DFT results

compound & theory & first-electron trap depth [eV] & relaxation energy (1st e⁻) [eV] \\
\hline
three-coordinated vacancy in HfO2 (Δμ(O) = −2 eV) & VASP (HSE06 single points, Freysoldt) & 2.10 & 1.30 \\